Calculated properties

rhombohedral Pa3Co2 [R-3] by r2SCAN -> average volume per atom 19.2 Å3/atom
trigonal NaAlI2Cl2 [P3121] by PBE -> average volume per atom 41.7 Å3/atom
hexagonal YW3B2 [P6/mmm] by PBE -> average volume per atom 14.9 Å3/atom
Lu2PtHgSn2 [R3m] by HSE06 -> average volume per atom 24.5 Å3/atom
rhombohedral Cr2S3 by PBE -> average volume per atom 16.9 Å3/atom
tetragonal Li2GeVO5 [P4/nmm] by r²SCAN+rVV10 -> average volume per atom 10.5 Å3/atom
EuNiGe [P21/c] by r2SCAN -> average volume per atom 20.3 Å3/atom
monoclinic NaLi2AlH6 [C2/c] by r2SCAN -> average volume per atom 9.1 Å3/atom